Computed values

Formula & Symmetry & Case & Theory & Remark & max. power factor/τ (T = 300 K) [×10¹⁰ W/(m K² s)] & max. power factor/τ (T = 600 K) [×10¹⁰ W/(m K² s)] & max. power factor/τ (T = 900 K) [×10¹⁰ W/(m K² s)] \\
\hline
GeSbTe3 & R-3 & electrons & HSE06 + SOC & - & 21 & 45 & 59 \\
SiAsTe3 & R-3 & holes & r²SCAN + SOC & The undoped crystal's own electrons and holes change the coefficient by 10 μV/K or more up to 10¹⁸ per cm³ at 600 K and up to 10¹⁹ at 900 K, and the second set's often at heavier doping and lower temperature too. Those values hang on the gap, and on giving electrons and holes the same relaxation time. r2SCAN usually makes a gap too narrow. HSE06 gives these bands a gap of 0.89 eV & 12 & 26 & 40 \\